First-principles data

Formula, Space group, Theory, Remark, Energy of mixing from Ca3SiO and Ca3SiS in the Imma structure [meV/atom]
Ca₆Si₂SO, "C2/m, #12", DFT (PBEsol), doubtful: the cell and its end members may not have kept one structure, 33.13